Formula, System, Functional, Remark, Shortest bond from adsorbate Sn to surface F [Å], Largest change in Sn-N bond length on adsorption [Å], Largest change in C-N bond length on adsorption [Å], Largest change in C-H bond length on adsorption [Å]
"Sn(NMe2)4 adsorbed on fluorinated rutile SnO2(110), with 4.7 terminal F and 4.7 bridging F per nm²", "coverage 0.78 per nm², intact", r²SCAN+rVV10, "the gap nearly closes, so it's sensitive to the cell and method; at best metastable, as a reacted form is lower in r2SCAN+rVV10", 2.30, 0.148, 0.019, -0.013